1. Ta6Mo5Ir (Immm): r2SCAN meta-GGA N(EF) including spin-orbit coupling 0.50 per eV per atom
2. hexagonal Fe1 Hf6 Sb2 (P-62m): r2SCAN meta-GGA N(EF) including spin-orbit coupling 0.55 per eV per atom